Simulation summary

With r2SCAN, we obtain for orthorhombic LaScO3 [Pnma] an elongation of the equilibrium crystal shape of 1.02, a flatness of the equilibrium crystal habit of 1.02, a proportion of the equilibrium particle surface occupied by the dominant facet type of 59 %, a surface energy weighted by Wulff facet area fractions of 1.28 J m-2, a formation energy of a 5 nm nanoparticle of -3.696 eV/atom and a sphericity of the equilibrium crystal shape of 0.932.

With r2SCAN, we obtain for the (321) surface of Ti5GaSb2 [I4/mcm] a WF of 4.11 eV.